| compound | symmetry | method | bulk modulus B [GPa] |
|---|---|---|---|
| orthorhombic ordered TaAl1.5In0.5 | Fmmm | HSE | 102 |
| tetragonal NiCuCa2Ge2 | P-4m2 | HSE | 61 |
| cubic Cu2TiSi | F-43m | GGA-PBEsol | 154 |
| hexagonal LaKO2 | P63/mmc | GGA-PBEsol | 70 |